Calculated properties

cubic ZnTe (#216), As substituting for Zn, net charge +1 e
functional: DFT (r2SCAN)
As-Te bond length (4 nearest Te atoms): 2.80 Å
spring constant along the As–Te axis for each of the 4 nearest Te atoms: 3.0 eV/Å²